Simulation summary

Crystal; System; Theory; Remark; Lowest stable charge state [e]
aluminum arsenide; tungsten interstitial; r²SCAN with HSE06 band edges; a lower state may be missing; 0.00
cubic yttrium oxide; palladium interstitial; r²SCAN with HSE06 band edges; "a further charge may be stable; a lower state may be missing; a charge may not be stable; the carriers may be the host's own"; -3